1. clean (100) face of TiN versus amorphous Si3N4 carrying 4.3 NH2 and 4.3 NH groups per square nanometer, initial uptake of (benzene)(1,3-cyclohexadiene)ruthenium after the inhibitor acetic acid (100 Pa; a full layer wherever it stays), 10 Pa precursor partial pressure: transition-state theory on optB88-vdW//r²SCAN+rVV10 (no better than guessing on published processes) (remark: r2SCAN+rVV10 missed its lab check on sticking probabilities; first steps on ideal surfaces, not a film's selectivity; one patch of a glass that a learned potential made; the limits are for a further step that takes 1 s or no time; the slab has a lower form; this approach missed its lab check on selectivity; uptake on Si3N4 may be too low; uptake on TiN(100) is rough) lower-bound estimate of the decadic logarithm of the uptake-rate ratio of TiN(100) to Si3N4 at 150 °C -33.0, lower-bound estimate of the decadic logarithm of the uptake-rate ratio of TiN(100) to Si3N4 at 250 °C -26.8, lower-bound estimate of the decadic logarithm of the uptake-rate ratio of TiN(100) to Si3N4 at 350 °C -22.5, upper limit of log10 of the uptake rate on TiN(100) over that on Si3N4 at 150 °C -21.7, upper limit of log10 of the uptake rate on TiN(100) over that on Si3N4 at 250 °C -14.8, upper limit of log10 of the uptake rate on TiN(100) over that on Si3N4 at 350 °C -11.2